Compound; Space group; Theory; Absorption cross section per particle volume (C_abs/V) for a small sphere immersed in water, 400 to 700 nm [μm²/μm³]; Absorption cross section per particle volume (C_abs/V) for a small sphere immersed in water, 700 to 1350 nm [μm²/μm³]
FeRhIr4; Pmmm; r2SCAN; 7.4; 2.0
Ba2Sc2Sb2P; No. 139; r2SCAN+rVV10; 13; 4.9
Pd6GaSn2; No. 189; r2SCAN; 18; 8.7
Nb4Al; No. 69; r2SCAN; 13; 4.1
Hf2PdZn6; No. 164; r2SCAN; 19; 4.6
Y3Mg3PtGa2; No. 189; r2SCAN; 22; 6.5
Pd2GaAl4; No. 166; r2SCAN; 20; 3.0
LaYBiAs; R3m; r2SCAN+rVV10; 11; 5.3
Ca3Rh4Ga2; No. 12; r2SCAN; 16; 5.5
Sc2HfIr3; No. 123; r2SCAN; 18; 4.1
Ca3Rh2Zn4; No. 12; r2SCAN; 23; 5.8
TbIr2Ge2; No. 129; r2SCAN; 18; 5.7
VCrIrAl; No. 216; r2SCAN; 7.3; 4.4
GdRhPt; No. 74; r2SCAN; 13; 3.6
K2InAs2; No. 12; r2SCAN+rVV10; 7.7; 2.0
RhSnBi; No. 216; r2SCAN; 17; 5.6